DFT results

DFT (PBEsol) predicts that orthorhombic Au<sub>2</sub>CdGeS<sub>4</sub> (space group Pmn2<sub>1</sub>, orthorhombic) ((100) plane strained biaxially by -1.6%) has a calculated electronic band gap of 0.84 eV.
r2SCAN meta-GGA predicts that monoclinic CaLaAlS<sub>4</sub> (space group P2<sub>1</sub>/m, monoclinic) has a crystallographic density D<sub>x</sub> of 3.366 g/cc, a mean nearest-neighbor separation of 2.395 Å, a unit cell dimension a of 6.599 Å, a lattice parameter b of 6.661 Å, a cell length c of 7.863 Å and a β angle of the conventional unit cell of 107.4 deg.
PET-OMAD-S (machine-learned potential) gives trigonal Cd<sub>2</sub>Mg<sub>2</sub>SSe<sub>3</sub> (space group P3m1, trigonal) an elastic constant C<sub>44</sub> of 12.02 GPa, a Poisson's ratio ν<sub>H</sub> in the Hill approximation of 0.377, a v<sub>L</sub> (polycrystal) of 4.005 km s⁻¹, a transverse elastic wave velocity in the polycrystal of 1.781 km s⁻¹ and a Debye temperature from elastic constants of 201.3 K.
BLYP predicts that monoclinic RbNaCdTe<sub>2</sub> (space group Cm, monoclinic) (remark: doubtful: it includes the strain energy of another functional's geometry) has a ΔE<sub>f</sub> of -0.90 eV atom⁻¹.
DFT (PBEsol) predicts that orthorhombic TaW<sub>2</sub>C (space group Cmmm, orthorhombic) has a crystallographic density D<sub>x</sub> of 16.61 g/cc, a mean nearest-neighbor separation of 2.119 Å, a unit cell dimension a of 4.549 Å, a lattice parameter b of 8.287 Å, a cell length c of 2.974 Å and an average nearest-neighbor distance at the 2-coordinate W site of 2.067 Å.
r2SCAN meta-GGA gives tetragonal HfTiRuCo (space group P4mm, tetragonal) a unit cell dimension a of 3.124 Å, a cell length c of 6.097 Å, a crystallographic density D<sub>x</sub> of 10.78 g/cc and a mean nearest-neighbor separation of 2.652 Å.
AM05 predicts that rhombohedral Zn<sub>7</sub>S<sub>5</sub>SeTe (space group R3m, rhombohedral) (uniaxial strain ∥ [0001]: +1.5%) has a calculated electronic band gap of 0.25 eV.
HSE06 hybrid DFT gives VGaF3 (space group Pm-3m) a calculated electronic band gap of 1.79 eV.
r2SCAN meta-GGA predicts that brookite (TiO<sub>2</sub>) (shear strain of +2.25% between the [010] and [001] directions) has a mean nearest-neighbor separation of 1.889 Å, a shortest bond length from O to its first coordination sphere of 1.870 Å and a distance from O to its farthest first-shell neighbor of 2.087 Å.
DFT (PBEsol) gives monoclinic ScCuS<sub>2</sub>O<sub>8</sub> (space group C2/m, monoclinic) (remark: doubtful) a harmonic mean of the directional hole effective masses of 7.720 mₑ.
r2SCAN meta-GGA gives rhombohedral Sb<sub>4</sub>Al<sub>3</sub>PAs<sub>6</sub> (space group R3m, rhombohedral) a ΔE<sub>f</sub> of -0.10 eV atom⁻¹.
MACE-MPA-0 (machine-learned potential) gives tetragonal Fe<sub>4</sub>IrCuGe<sub>2</sub> (space group P-4m2, tetragonal) a ΔE<sub>f</sub> of 0.00 eV atom⁻¹.